{"compound": "chalcopyrite CuBSe2", "system": "-4.5% [001] uniaxial strain", "method": "PET-OMAD-S+D3(BJ) (machine-learned potential)", "lattice thermal conductivity at 300 K, averaged over x, y and z [W/(m K)]": 7.031, "lattice thermal conductivity perpendicular to the c axis at 300 K [W/(m K)]": 7.007, "lattice thermal conductivity κ_L along c at 300 K [W/(m K)]": 7.078, "direction-averaged lattice contribution to the thermal conductivity at 300 K with every element isotopically pure [W/(m K)]": 7.413}
{"compound": "lanthanum tantalate", "space_group": "P2/c", "method": "PET-MAD-S 1.6 (machine-learned potential)", "lattice thermal conductivity at 300 K, averaged over x, y and z [W/(m K)]": 5.642, "direction-averaged lattice contribution to the thermal conductivity at 300 K with every element isotopically pure [W/(m K)]": 5.644}